## alpha-quartz silica, complex formed by a C substitutional on Si and an Al substitutional on Si, ground-state structure at each charge state q
r2SCAN results
remark: the supercell may bias an open shell's anisotropy; not checked against measurements
slope of the formation energy with tensile biaxial strain in the (001) plane (charge 0): -19 meV/%
slope of the formation energy with tensile strain under uniaxial stress along [100] (charge 0, minimum over orientations): -28 meV/%
slope of the formation energy with tensile strain under uniaxial stress along [100] (charge 0, maximum over orientations): 29 meV/%

## α-Al2O3 in R-3c, C on O's site next to Mg on Al's site, in its lowest form at each charge
HSE06 results
remark: the supercell may bias an open shell's anisotropy; not checked against measurements
slope of the formation energy with tensile biaxial strain in the (001) plane (charge -1, Fermi level at the valence band top): -314 meV/%
slope of the formation energy with tensile strain under uniaxial stress along [100] (charge -1, Fermi level at the valence band top, minimum over orientations): -139 meV/%
slope of the formation energy with tensile strain under uniaxial stress along [100] (charge -1, Fermi level at the valence band top, maximum over orientations): -83 meV/%

## monoclinic hafnium oxide, complex formed by a W substitutional on Hf and a Ca substitutional on Hf, ground-state structure at each charge state q
DD-r2SCAN results
remark: the supercell may bias an open shell's anisotropy; not checked against measurements
slope of the formation energy with tensile biaxial strain in the (001) plane (charge -1, Fermi level at the valence band top): -89 meV/%
slope of the formation energy with tensile strain under uniaxial stress along [100] (charge -1, Fermi level at the valence band top): -70 meV/%